{"formula": "Al2ZnGeN4", "sg": "Pmn2_1, #31", "case": "temperature: 300", "xc": "DFT-HSE06", "κph at room temperature along the most thermally conductive direction, from the BTE at the HSE06 level [W/(m·K)]": 76.31, "isotropic average of κl at room temperature in the absence of isotopic disorder (HSE06 Boltzmann transport calculation) [W/(m·K)]": 77.20, "relative weight of the four-phonon channel in the scattering of phonons that carry heat, from HSE06-based Boltzmann transport at room temperature [%]": 2.7, "phonon mean free path at 50% cumulative lattice thermal conductivity at room temperature (BTE, HSE06) [nm]": 575.5, "aa component of the lattice thermal conductivity tensor at room temperature (phonon Boltzmann equation, DFT-HSE06) [W/(m·K)]": 76.11, "κ_lat along the b axis at room temperature from the phonon Boltzmann equation in HSE06 [W/(m·K)]": 63.99}
{"formula": "V3TaO8", "sg": "Immm, #71", "xc": "r2SCAN+U", "atomic volume [A^3/atom]": 10}
{"formula": "alpha-PbO2-type SnO2 (010) surface", "sg": "Pbcn, #60", "xc": "DFT-r2SCAN", "surface energy σ [J m⁻²]": 1.6}
{"formula": "LiSr4CeCd4As7", "sg": "R3m", "xc": "DFT-r2SCAN", "energy relative to competing phases [meV/atom]": 27, "atomisation energy per atom [eV atom⁻¹]": 3.21}
{"formula": "Hf2W6Be6SiC12", "sg": "C2/m", "xc": "DFT-HSE06", "net magnetization [μB/atom]": 0.0}
{"formula": "V5Zr3Si", "sg": "C2/m, #12", "xc": "DFT-r2SCAN", "current spin polarisation (positive for majority spin) [%]": 22, "ħω_p (minimum over directions) [eV]": 1.62, "ωp (maximum over directions) [eV]": 2.36, "ρλ figure of merit [10⁻¹⁶ Ω m²]": 20.4, "best-axis ρλ product [10⁻¹⁶ Ω m²]": 15.0, "highest ρλ among the transport axes [10⁻¹⁶ Ω m²]": 27.9}
{"formula": "ZnI3 (11-1) surface", "sg": "C2, #5", "xc": "DFT-r2SCAN", "surface energy σ [J m⁻²]": 0.1}
{"formula": "α-Mn3O4", "case": "double counting: following, bands: pbesol, kelvin: 600, wavelength: 633", "experimental value": "Mn3O4 (I41/amd): refractive index = 2.46", "xc": "PBEsol+DMFT at 600 K with no U on the anions, paramagnetic, at long wavelengths", "static electronic refractive index (DFT+DMFT)": 2.18}
{"formula": "BiNa3Se3", "sg": "Pnma, #62", "xc": "r2SCAN+rVV10", "maximum M2 (longitudinal acoustic mode) [10⁻¹⁵ s³/kg]": 737.93, "maximum Brillouin figure of merit n⁷p²/(ρv) [10⁻⁹ m² s/kg]": 1329, "mean refractive index change per unit pressure [10⁻³ per GPa]": 74.28, "largest stress-optical coefficient [per TPa]": 97.62}
{"formula": "Ru4Si3", "sg": "Pnma, #62", "xc": "DFT-r2SCAN", "ΔEf [eV atom⁻¹]": -0.6}
{"formula": "Cs2Sc(HPO3)2Cl", "sg": "P-3m1", "xc": "r2SCAN, of the electrons alone, at long wavelengths", "birefringence": 0.060, "real part of the refractive index": 1.628}
{"formula": "OsW2N (10-11) surface", "sg": "P6_3/mmc, #194", "xc": "DFT-r2SCAN", "surface energy σ [J m⁻²]": 3.3}